Compound, Symmetry, Case, Method, Cubic anharmonic force as a percentage of the harmonic force at classical thermal displacements, % of heat-carrying phonon scattering from 4ph processes, Percentage contribution of tunneling to thermal conductivity
roquesite (copper indium sulfide), -, at 300 kelvin, r²SCAN, 23, 22, 1
molybdenum triiodide, "P63/mcm, no. 193", at 300 kelvin, r2SCAN+U+rVV10, 20, 22, 2